First-principles data

At the HSE06 on r²SCAN geometries level, an H atom (of a hydroxyl; nearest O at 0.971 and 2.25 Å; its O has Ga at 1.97 Å (which has 5 O), Zn at 2.10 Å (4 O), Zn at 2.21 Å (4 O)) at interstitial H (charge +1; as a hydroxyl; nearest metals Ga at 2.3 Å, Zn at 2.4 Å, Zn at 2.5 Å, Zn at 2.6 Å and In at 3.1 Å) in amorphous indium gallium zinc oxide with an atomic ratio of In:Ga:Zn = 1:1:2 (remark: such values missed their lab check, which had only other elements; a learned potential made the glass) shows a ²H NMR quadrupolar coupling parameter C_Q of 0.293 MHz and an electric field gradient asymmetry parameter of 0.04. According to r2SCAN, interstitial C in wurtzite AlN (P63mc) (in its lowest form at each charge) (remark: not checked against measurements) has a (2+/+) double donor level above the valence band of 1.52 eV, a rate of change with pressure of ET − EV for the (+2/+1) level of 4 meV/GPa and a linear pressure coefficient of E_CBM − ε(+2/+1) of 38 meV/GPa. According to rev-vdW-DF2, Al(C2H5)2(acac) adsorbed on Al/Sc-terminated Al3Sc(111) (acac: acetylacetonate) has a vibrational zero-point energy change accompanying adsorption of -0.05 eV, a total net Bader charge summed over the adsorbate atoms of -1.73 e, a ΔΦ upon adsorption (1 adsorbate per 2.03 nm²) of -0.51 eV and a highest harmonic vibrational frequency of the adsorbate of 3066 cm⁻¹. According to ωB97M-V//r²SCAN+rVV10, tricarbonyl(cycloheptatriene)molybdenum adsorbed on a full inhibitor layer of (dimethylamino)trimethylsilane (bound by SiMe3(NMe2) + H* → SiC3H9* + C2H7N; 2.8 per nm²), less one molecule per cell, on amorphous SiO2 surface with an OH density of 4.1 nm⁻² (in-plane cell area 1.45 nm²) (remark: not checked against measurements; one patch of a glass that a learned potential made; the slab has a lower form) has an E_ads of the molecule (negative = bound) of -0.82 eV. At the r²SCAN+rVV10 with HSE06 band edges + a hydrogenic model with r²SCAN's band mass level, F on Se's site in wurtzite CdSe (P63mc) (remark: spin-orbit coupling matters here, and is left out; this method missed its lab check) shows a (+/0) donor level above the valence band of 1.57 eV and a (+/0) donor level below the conduction band of 0.02 eV. At the r2SCAN level, an O atom (bonded to 1 Ga and 3 Zn; 3.49 Å from the defect) at interstitial H (charge -1; as a hydroxyl; nearest metals Zn at 2.2 Å, In at 2.5 Å, In at 2.7 Å, Ga at 3.3 Å and Ga at 3.3 Å) in amorphous In-Ga-Zn oxide (In:Ga:Zn = 3:1:2) (remark: not checked against measurements; a learned potential made the glass; the structure isn't a minimum in HSE06; it may ionize in a larger cell; metals trap two of the electrons, and in HSE06 such forms are almost never as stable as charge +1; includes a lasting rearrangement of the glass; without the cell's charged background, about 0.2 eV higher per unit of positive charge; with the core hole its sign may differ) shows an initial-state ΔBE(O 1s) vs. the O mean in the defect-free film of 0.17 eV and an initial-state O 1s core-level shift (CLS) from the same atom's binding energy in the pristine structure of 0.00 eV. According to PBE0-D3(BJ)//ωB97X-D3(BJ), the reactant complex of the gas-phase reaction Al(CH3CH(CH3)O)(CH3)2 + B(OH)(OSiH3)2 → Al(OB(OSiH3)2)(CH3CH(CH3)O)(CH3) + CH4 (singlet; second reactant: a molecular model of boron's hydroxyl; surface modeled: silica) (remark: not checked against measurements) has an enthalpy relative to the separated reactants at 298 K of -123.3 kJ mol⁻¹. According to PBE0-D3(BJ)/SMD//B3LYP-D4 with no outer waters, the aqueous conversion of [BiF3(H2O)2] (distorted square pyramidal, singlet) to [BiF3(H2O)] (seesaw, singlet) (balancing H2O in the liquid state) (remark: not checked against measurements) has a ΔG° at 25 °C of -2.5 kJ mol⁻¹. At the rev-vdW-DF2//r²SCAN+rVV10 level, (benzene)(1,3-cyclohexadiene)ruthenium adsorbed on bare W(110) (1.13 nm² cell) (remark: this method missed its lab check on desorption; crowded by its periodic images; the adsorbed molecule has a nearly broken bond) shows an E_ads of the molecule (negative = bound) of -4.58 eV. According to r²SCAN+rVV10, one Nb atom adsorbed on free-standing monolayer h-BN with a six-atom (one-ring) hole whose 6 rim atoms are each capped by one H (adsorbed state, 72-atom supercell of the sheet) has a HOMO level, with the atom-side vacuum level as zero of -3.78 eV and a LUMO energy relative to the vacuum level on the atom's side of -2.33 eV. At the non-spin-polarized r²SCAN+rVV10//rev-vdW-DF2 in VASP level, the reaction CH3C(CH2)CH3* → CH3C(CH2)CH2* + H* on CsCl-type RuSi(110) (remark: the same calculation in rev-vdW-DF2 missed its lab check; these minima needn't be the lowest) shows an Ea,fwd (from the adjacent pre-TS minimum) of 0.874 eV and a reverse barrier height measured from the first local minimum past the saddle point of 0.228 eV. According to r2SCAN, an O atom (bonded to 1 In and 2 Ga; 3.47 Å from the defect) at interstitial H (charge -1; as H on metal; nearest metals Ga at 1.8 Å, In at 2.0 Å, Zn at 2.3 Å, Ga at 2.9 Å and In at 3.2 Å) in am-InGaZnO4 (remark: not checked against measurements; a learned potential made the glass; usually not the lowest form at this charge; includes a lasting rearrangement of the glass; without the cell's charged background, about 0.2 eV higher per unit of positive charge; with the core hole its sign may differ) has an initial-state ΔBE(O 1s) vs. the O mean in the defect-free film of -0.33 eV and an initial-state O 1s core-level shift (CLS) from the same atom's binding energy in the pristine structure of -0.13 eV. According to binary-encounter-Bethe (BEB) theory on Hartree-Fock orbitals with an ωB97M-V threshold, gaseous Al(OMe)2 (name: dimethoxoaluminium) (remark: not checked against measurements) has a peak value of the total electron ionisation cross-section Q_ion of 11.3 Å² and an energy of the electron-impact ionisation cross-section maximum of 78 eV. According to ωB97M-V/C-PCM//B3LYP-D4, neutral hydrolysis of the Si–C bond of the SiC or SiCO model cluster SiF3-CH(SiH3)2 in water (in neat water with 3 additional explicit waters, associative route) (remark: this method missed its lab check) has a ΔG(separated reactants → reactant complex) at 25 °C of 24.0 kJ mol⁻¹, a Gibbs energy of the first transition state relative to the separated reactants (2 Si-O bonds form, 25 °C) of 75.7 kJ/mol, a G(adduct intermediate) − G(separated reactants) at 25 °C of 42.0 kJ mol⁻¹, a ΔG of TS2 vs. separated reactants (Si–C cleavage + H transfer, 25 °C) of 154.0 kJ mol⁻¹ and a ΔGPC relative to isolated reactants (T = 25 °C) of -34.3 kJ mol⁻¹. According to r²SCAN+rVV10//rev-vdW-DF2, the elementary step COH* → CO* + H* over the silicon-terminated (021) facet of C49-phase TiSi2 (axis convention a < c < b) (remark: the same calculation in rev-vdW-DF2 missed its lab check) has an ETS − EIS, with the adsorbed reactant as initial state of 0.80 eV. According to transition-state theory on r²SCAN+rVV10, the reaction Si-O + HF → Si-F + H-O of one molecule with one Si-O bond in amorphous Si40O70 cell representing SiOₓ at x = 1.75 (representative scissile bond of 1.62 Å, attacked Si center 4-fold coordinated by O, departing O 2-fold by Si with a bond angle of 135°) (remark: not checked against measurements; the glass is a bond-switching model; the attacked bond doesn't fully break; a higher saddle may lie on the way; no tunnelling or back reaction) has a lg A at 900 °C (prefactor A in s⁻¹, incl. ZPVE contribution) of 11.7. At the rev-vdW-DF2 level, the surface reaction Ti(C2H5)(CH3)Cl2_ads → Ti(CH3)Cl2_ads + C2H5_ads on Al3Ti(110), Al termination (remark: this method puts whole depositions too far uphill) shows a reaction energy with each species adsorbed separately of 0.28 eV. At the r2SCAN level, an O atom (bonded to 1 In, 2 Ga and 1 Zn; 3.06 Å from the defect) at an O vacancy holding one H (charge +1; as H on metal; the missing O was bonded to 2 Ga and 1 Zn; nearest metals Ga at 1.9 Å, Zn at 1.9 Å, Ga at 2.4 Å, Ga at 2.4 Å and Ga at 3.4 Å) in amorphous indium gallium zinc oxide with an atomic ratio of In:Ga:Zn = 2:1:1 (remark: such values missed their lab check; a learned potential made the glass) shows a C_Q(¹⁷O) of -1.55 MHz and an electric field gradient asymmetry parameter of 0.27. According to HSE06 (relaxed in HSE06), O-site F in amorphous Ga-Zn mixed oxide ([Ga]:[Zn] = 1:1) (O site, d(O–Ga) = 1.92, 1.96 Å and d(O–Zn) = 2.00, 2.21 Å in the pristine structure) (remark: a learned potential made the glass; not checked against measurements; one site in one model) has a V_O filling energy per ½F2 (charge 0 vacant, +1 occupied, εF at the CBM, negative if energy is released) of -4.53 eV and a V_O filling energy per ½F2 (charge +2 vacant, +1 occupied, εF at the CBM, negative if energy is released) of -5.43 eV. At the transition-state theory on r²SCAN+rVV10 level, the reaction PH2* + H* → PH* + H2(g) (elimination from an adsorbed fragment; the group's H leaves with the other site's H, and its P atom bonds to that site) at two neighbouring atoms of a step's edge (Si-PH2 and Si-H) on H-covered Si(001)-(2×1) with unrebonded SB step edges, apart from the reacting sites (in-plane supercell area 4.73 nm²) (remark: not checked against measurements) shows a base-10 logarithm of the barrier-crossing rate constant in s⁻¹ at 400 °C of -3.0, a base-10 logarithm of the barrier-crossing rate constant in s⁻¹ at 600 °C of 0.9, a base-10 logarithm of the barrier-crossing rate constant in s⁻¹ at 800 °C of 3.4 and a base-10 logarithm of the barrier-crossing rate constant in s⁻¹ at 1000 °C of 5.0. At the rev-vdW-DF2 level, the reaction CH3C(O)CHCCH2* + O* → CH3C(O)CHCCH* + OH* on Mo(321) (remark: not checked against measurements) shows a reaction energy with each species adsorbed separately of -0.08 eV. According to PBEsol, Sr-doped, O-deficient anatase TiO2 (1 Sr_Ti + 1 V_O in 8 f.u.) (stress-free P1 structure, lowest-energy arrangement identified) (remark: not checked against measurements; the anatase cell is probably only metastable; the anatase cell is partly reconstructed) has a calculated E_gap of 2.59 eV. At the ωB97M-V//ωB97X-D3(BJ) level, the gas-phase dissociation Mo(NtBu)(NH2)2 → Mo(NH2)2 + NtBu (remark: not checked against measurements; a ground state's spin is unsure) shows a bond strength (BDE, 0 K) of 4.45 eV. According to r²SCAN ΔSCF on r²SCAN+rVV10 geometries, a surface Co atom (bonded to 7 Si, and to C of the adsorbate; 0.5 Å below the adsorbate-free surface's top heavy atom) beside reacted hexafluorobutadiene (split into C4F5 (on Co and Si) and F (on Si)) on uncovered (111) face of CoSi2 with a terminal silicon–cobalt–silicon trilayer (coverage 0.91 × 10¹⁴ cm⁻²) (remark: its lab check passed, but had no case like this; other products may be lower) has a ΔEB(Co 2p3/2) relative to the substrate line of 0.11 eV, an initial-state contribution to the Co 2p3/2 core-level shift relative to the substrate peak of 0.12 eV and a Co 2p3/2 final-state shift vs. the substrate line of -0.01 eV.